According to DD-PBE0, amorphous indium gallium zinc oxide (In:Ga:Zn = 1:1:4 in atomic ratio) with interstitial hydrogen (number of atoms: 156, sample index: 1, Fermi level: CBM, reference: ½H2) (remark: a learned potential made the glass; not checked against measurements) has a formation energy at the most stable site (charge -1, counting only the hydride at -1) of 0.39 eV.

According to DD-PBE0, H in an interstitial position in amorphous In-Ga-Sn-Zn oxide (In:Ga:Sn:Zn = 2:1:1:2) (number of atoms: 145, sample index: 4, Fermi level: CBM, reference: ½H2) (remark: a learned potential made the glass; not checked against measurements) has a formation energy at the most stable site (charge +1) of -0.99 eV, a formation energy at the most stable site (charge -1, counting only the hydride at -1) of 0.59 eV and a formation energy at the most stable site (charge -1, as a hydroxyl beside two trapped electrons) of -0.04 eV.

At the DD-PBE0 level, amorphous indium tungsten zinc oxide (In:W:Zn = 3:1:2 in atomic ratio) with interstitial hydrogen (number of atoms: 155, sample index: 5, Fermi level: CBM, reference: ½H2) (remark: a learned potential made the glass; not checked against measurements) shows a formation energy at the most stable site (charge +1) of -0.24 eV and a formation energy at the most stable site (charge -1, counting only the hydride at -1) of -0.34 eV.

At the HISS level, interstitial H in amorphous In-Ga-Mg oxide (In:Ga:Mg = 1:1:1) (154-atom sample no. 1, Fermi level at the conduction band minimum, against ½H2) (remark: a learned potential made the glass; not checked against measurements; includes a lasting rearrangement of the glass) shows a formation energy at the most stable site (charge -1, as a hydroxyl beside two trapped electrons) of -0.98 eV.

According to r²SCAN, missing oxygen atom in amorphous Ga-Zn oxide with an Ga-to-Zn atomic ratio of 1:5 (number of atoms: 150, sample index: 6, Fermi level: CBM, reference: ½O2) (remark: a learned potential made the glass; not checked against measurements) has a formation energy at the most stable site (charge +2) of 1.98 eV.

At the HISS level, vacant O site in amorphous In2O3 (number of atoms: 180, sample index: 2, Fermi level: CBM, reference: ½O2) (remark: a learned potential made the glass; not checked against measurements) shows a formation energy at the most stable site (charge +2) of 1.63 eV.

According to DD-PBE0, H at an interstitial site in amorphous In-Sn oxide (In:Sn = 5:1 at. ratio) (number of atoms: 155, sample index: 2, Fermi level: CBM, reference: ½H2) (remark: a learned potential made the glass; not checked against measurements; corrected for the glass's own relaxation) has a formation energy at the most stable site (charge +1) of -1.59 eV.

According to r²SCAN, amorphous indium gallium tin oxide (In:Ga:Sn = 4:1:1 in atomic ratio) with interstitial hydrogen (number of atoms: 155, sample index: 4, Fermi level: CBM, reference: ½H2) (remark: a learned potential made the glass; not checked against measurements; includes a lasting rearrangement of the glass) has a formation energy at the most stable site (charge -1, as a hydroxyl beside two trapped electrons) of 0.80 eV.

According to HSE, H at an interstitial site in amorphous In-W oxide (In:W = 14:1 at. ratio) (average over samples, Fermi energy at the conduction band bottom, with respect to ½H2) (remark: a learned potential made the glass; not checked against measurements; single trapped electrons weren't searched, and may be lower in hybrids) has a formation energy at the most stable site (charge +1) of -1.47 eV and a formation energy at the most stable site (charge -1, counting only the hydride at -1) of 0.93 eV.

According to DD-PBE0, an O vacancy in amorphous In-Zn oxide (In:Zn = 5:1) (174-atom sample no. 5, Fermi level at the conduction band minimum, against ½O2) (remark: a learned potential made the glass; not checked against measurements; corrected for the glass's own relaxation) has a formation energy at the most stable site (charge +2) of 1.58 eV.

At the DD-PBE0 level, H at an interstitial site in amorphous Sn-Zn oxide (Sn:Zn = 1:1 at. ratio) (number of atoms: 155, sample index: 3, Fermi level: CBM, reference: ½H2) (remark: a learned potential made the glass; not checked against measurements) shows a formation energy at the most stable site (charge +1) of -0.79 eV and a formation energy at the most stable site (charge -1, counting only the hydride at -1) of 0.72 eV.

At the HISS level, missing oxygen atom in amorphous In-Zn oxide with an In-to-Zn atomic ratio of 1:3 (number of atoms: 153, sample index: 2, Fermi level: CBM, reference: ½O2) (remark: a learned potential made the glass; not checked against measurements; corrected for the glass's own relaxation) shows a formation energy at the most stable site (charge +2) of 2.10 eV.